Calculated properties

MoW<sub>3</sub>Se<sub>7</sub>Te (space group P3m1, #156) was studied in SCAN (remark: doubtful: it includes the strain energy of another functional's geometry), where its formation energy equals -0.50 eV per atom. BaPbBr (space group R-3m) was studied in r2SCAN+D3(BJ), where its formation energy equals -1.64 eV per atom. C<sub>10</sub>H<sub>6</sub>Cl<sub>2</sub>N<sub>2</sub>O<sub>4</sub> (space group P-1, #2) was studied in r2SCAN+D4, where its formation energy equals -0.32 eV per atom. LaPtPdAl<sub>2</sub> (space group P4/nmm, #129) was studied in PBEsol, where its formation energy equals -1.00 eV per atom. Within MS0, Mg2LuBiO6 (space group R3) is found to have a formation energy of -2.44 eV per atom. Zr<sub>4</sub>CN<sub>3</sub> (space group Cmmm, #65) was studied in PBEsol, where its formation energy equals -1.74 eV per atom. Ga4NP2As (space group Pmm2) was studied in PBEsol, where its formation energy equals -0.26 eV per atom. Within SevenNet-l3i5 (machine-learned potential), CoIr<sub>2</sub>Ge<sub>4</sub> (space group C2/m, #12) is found to have a formation energy of -0.27 eV per atom. Within PBEsol, Ni<sub>3</sub>AgCu<sub>2</sub>Sn<sub>2</sub> (space group R3m, #160) is found to have a formation energy of -0.04 eV per atom. Within PBEsol, W<sub>16</sub>AgAu (space group C2/m, #12) is found to have a formation energy of 0.25 eV per atom. SrIrNi (space group Imma, #74) was studied in HSE06, where its formation energy equals -0.12 eV per atom. Within PBEsol, KGaS<sub>2</sub> (potassium thiogallate) (space group I-42d, #122) is found to have a formation energy of -1.02 eV per atom.